A phosphorus dopant on a carbon site (PC) (next to 3 Si and 1 Ta) in TaSiC2 [P6_3mc, hexagonal] (on 1 of 16 sublattice sites) was studied in RPBE (remark: doubtful: it includes the strain energy of another functional's geometry), where its substitution energy equals 0.04 eV.
Within HSE06@PBE, AgAsO2 [C2, monoclinic] is found to have a computed smallest direct gap of 3.855 eV.
An aluminum dopant on a germanium site (AlGe) (site 1 of 2) in ordered Sn1.5Ge1.5N4 [C2, monoclinic] (on 1 of 6 sublattice sites) was studied in DFT (r2SCAN), where its net spin moment of the cell equals 1 μB and its largest spin moment on one atom equals 0.211 μB.
Within DFT (PBEsol), the (110) surface of rock-salt TaC [Fm-3m] (9.4 Å film) is found to have a surface energy of 3.58 J/m2. Experimentally, TaC (phase not stated) has a mean surface energy of 1.29 J/m² (1373 K).
Na4IrO4(001) [I4/m, tetragonal] (film thickness 9.4 Å) was studied in DFT (PBEsol), where its surface energy equals 0.50 J/m2.
CrMo3C2N2 [P-3m1, trigonal] was studied in MACE-MPA-0 (machine-learned potential), where its bulk modulus equals 386 GPa.
SnCa2ZnHf4O12 [Immm, orthorhombic] was studied in DFT (PBEsol), where its volume equals 12.5 Å³/atom.
Within DFT (PBEsol), Cd3SeS2(100) [Imm2, orthorhombic] (film thickness 4.2 Å) is found to have an ionization energy of 5.88 eV.